Computed values

## monoclinic Sn5BiSe6 (010) surface [C2/m], 12.4 Å thin film
HSE06 hybrid DFT results
workfunction: 3.62 eV

## tetragonal MnNi2 (001) surface [I4_1/amd], 10.8 Å thin film
r2SCAN meta-GGA results
workfunction: 4.54 eV

## NbW2S5Te, 2D sheet
HSE06 hybrid DFT results
remark: doubtful
workfunction: 5.44 eV

## tetragonal Tl2HgSiTe4 (001) surface [I-42m], 10.5 Å thin film
HSE06 hybrid DFT results
workfunction: 5.17 eV

## LaPtPdIn, (10-10) surface slab, thickness of about 8 Å, with substitution of the outermost La by Lu
HSE06 hybrid DFT results
workfunction: 3.90 eV

## tetragonal Au2AgIn (100) surface [I-4m2], 10.2 Å thin film
MGGAC results
workfunction: 4.48 eV

## Ti4PtZn, (101) surface slab, thickness: approx. 9 Å
DFT-LDA results
workfunction: 3.49 eV

## tetragonal ordered Ta0.5Nb0.5C (101) surface [I4_1/amd], 11.9 Å thin film
OFR2 results
workfunction: 3.65 eV

## Zr2WVC4, (11-20) film, about 8 Å thick
r2SCAN meta-GGA results
workfunction: 3.49 eV

## HfTaGe [P4/nmm], (101) surface, 10.2 Å film
GGA-PBEsol results
workfunction: 3.57 eV

## rhodium sesquioxide(II), (010) surface, 5.2 Å thin film
GGA-PBEsol results
workfunction: 5.61 eV

## tetragonal ErTiGe (001) surface [P4/nmm], 7.6 Å thin film
r2SCAN meta-GGA results
workfunction: 2.71 eV

## monoclinic NbTi5C6 (010) surface [C2/m], 9.2 Å thin film
v2-sregTM results
workfunction: 3.81 eV

## orthorhombic La4As2TeS (110) surface [Imma], 6.1 Å thin film
HSE06 hybrid DFT results
workfunction: 2.77 eV

## tetragonal La2H5 (110) surface [I4_1/amd], 9.7 Å thin film
r2SCAN meta-GGA results
workfunction: 1.64 eV

## Cu3Zn [Pm-3m], (111) surface, 8.4 Å film
AM05 results
workfunction: 4.80 eV